First-principles data

| compound | system | theory | remark | total IR intensity of their stretching modes after the reaction step (electric field normal to the surface) [km/mol] |
|---|---|---|---|---|
| a-SiO2 (4.1 OH/nm²) | those unreacted O-H bonds that were held in place (3 per cell) around the step (O)2HfCl2* + H2O → (O)2HfCl(OH)* + HCl (earlier: HfCl4 binds at O-H and loses Cl as HCl, then the grafted group loses Cl as HCl to another O-H), 1.5 nm² per periodic cell | finite-field PBEsol | not checked against measurements; one small patch, and a learned potential made the glass; the product may have lower forms; each bond is taken as a local mode | 224 |